triclinic Ta4IrIn3Bi7TlO28 (P1), (010)-oriented surface / r²SCAN (remark: perhaps lowered by a distortion) / surface energy per unit area 0.9 J m⁻²
monoclinic Al5Si18C20PN4 (Pm), (010)-oriented surface / r²SCAN / surface energy per unit area 3.0 J m⁻²
hexagonal Hf5Si3N (P63/mcm), (10-10)-oriented surface / GGA-PBEsol / surface energy per unit area 2.3 J m⁻²
rhombohedral NdCsTe2 (R-3m), (0001)-oriented surface / r²SCAN / surface energy per unit area 0.3 J m⁻²
B8 MgTe, (10-11)-oriented surface / r²SCAN / surface energy per unit area 0.4 J m⁻²
Cr3RuO6 (C2), (100) surface / r²SCAN / surface energy per unit area 1.8 J m⁻²
scheelite-type BaWO4 (I41/a), (114) surface / r²SCAN / surface energy per unit area 0.6 J m⁻²
tetragonal V3O (P42/mnm), (210)-oriented surface / r²SCAN / surface energy per unit area 2.2 J m⁻²
Ti3GeN (Cmcm), (130) surface / r²SCAN / surface energy per unit area 1.7 J m⁻²
LuSc5WN8 (Immm), (103) surface / r²SCAN / surface energy per unit area 2.0 J m⁻²
Zn2Mo3O8 (P63mc), (10-13) surface / r2SCAN+U (remark: may be polar) / surface energy per unit area 1.3 J m⁻²
orthorhombic AcSBr (Pnma), (201)-oriented surface / r2SCAN+rVV10 / surface energy per unit area 0.6 J m⁻²